Calculated properties

DFT (r2SCAN) predicts that Ta diffusion by exchange with a vacancy in molybdenum mononitride (MoN) [Pnma, no. 62] (on the Mo site, paired with a V_Mo, axes b < c < a) has a Bader charge of Ta (in the lowest state) of 2.18 e, a magnetic moment of Ta (in the lowest state) of 0 μB, a relaxation volume (in the lowest state) of -3.5 Å³, a shortest Ta-N distance (in the lowest state) of 2.09 Å and a shortest Ta-Mo distance (in the lowest state) of 2.66 Å.

DFT (r2SCAN) gives Ta migration by the interstitial mechanism in NbN [P-6m2] a Bader charge of Ta (at the transition state) of 1.01 e, a magnetic moment of Ta (at the transition state) of 0 μB, a relaxation volume (at the transition state) of 28.2 Å³, a shortest Ta-N distance (at the transition state) of 1.93 Å and a shortest Ta-Nb distance (at the transition state) of 2.24 Å.